Computed values

cubic K2SiF6(111)/hexagonal MoSe2(0001) stack by r2SCAN+rVV10 -> work of separation 0.221 J/m², shortest distance across 3.31 Å, interface dipole -0.349 eV